Calculated properties

Within HSE06+SOC, electron carriers in hexagonal lanthanum(III) chloride is found to have a highest power factor over relaxation time (300 K) of 4.1 ×10¹⁰ W/(m K² s), a highest power factor over relaxation time (600 K) of 9.7 ×10¹⁰ W/(m K² s) and a highest power factor over relaxation time (900 K) of 16 ×10¹⁰ W/(m K² s).
BaIn₂Se₄ (I422) was studied in r2SCAN+rVV10, where its rms displacement along one axis at 0 K (Ba) equals 0.043 Å, its rms displacement along one axis at 0 K (In) equals 0.043 Å and its rms displacement along one axis at 0 K (Se) equals 0.047 Å.
Within r2SCAN+SOC, MnNiGe (P4/nmm) is found to have an orbital moments (spins along c, Mn) of 0.019 μB, an orbital moments (spins along c, Ni) of 0.014 μB, an orbital moments (spins along c, Ge) of 0.002 μB, an orbital moments (spins along a, Mn) of 0.013 μB, an orbital moments (spins along a, Ni) of 0.011 μB and an orbital moments (spins along a, Ge) of 0.002 μB.
ZnCrTeO₆ (P-31c) was studied in r2SCAN+SOC, where its magnetic anisotropy constant equals 0.061 MJ/m³ and its magnetic anisotropy energy equals 0.037 meV per magnetic atom.
Within r2SCAN, Ba₅TaN₄F₂ (Amm2) is found to have an electrons per atom (filled shells, F 2p) of 5.7 and a band centre from the valence band top (filled shells, F 2p) of -7.13 eV.
Within r2SCAN+SOC, Sc₂MgCo₂ (Immm) is found to have an orbital moments (spins along [0.09 1 0], Co) of 0.055 μB and an orbital moments (spins along [1 −0.05 0], Co) of 0.048 μB.
Within r2SCAN+SOC, holes in the valence band of Bi₂Ge₃Se₆ (R3m) (remark: The undoped crystal's own electrons and holes change the coefficient by 10 μV/K or more up to 10²⁰ per cm³ at 300 K, up to 10²¹ at 600 K and up to 10²¹ at 900 K, and the second set's often at heavier doping and lower temperature too. Those values, of which some even have their sign reversed, hang on the overlap, and on giving electrons and holes the same relaxation time. r2SCAN can close a real gap. HSE06 gives these bands no gap) is found to have a Seebeck coefficient at 600 K (doping 1e+20 per cm³) of -7 μV/K and a Seebeck coefficient at 600 K (doping 1e+21 per cm³) of 1 μV/K.
ScIn₂F₆ (P-1) was studied in r2SCAN, where its daylight through a 10 nm film equals 88 %.